Simulation summary

Q: What does r2SCAN+rVV10 give for Co 6-mer on Si(111) with a complete CH3 termination of one CH3 on every top Si atom (remark: this method missed its lab check; reactions weren't searched for, so a lower one may exist)?
A: The relative energy of the surface-bond-cleaving geometry versus the lowest-lying intact geometry is 1.10 eV.

Q: What does GGA-PBEsol give for a 4-atom Mn cluster on θ-TaN(0001) with a full layer of NH in the sites of the next N (remark: an idealized termination; the same calculation in r2SCAN+rVV10 missed its lab check; reactions weren't searched for, so a lower one may exist)?
A: The relative energy of the surface-bond-cleaving geometry versus the lowest-lying intact geometry is -3.46 eV.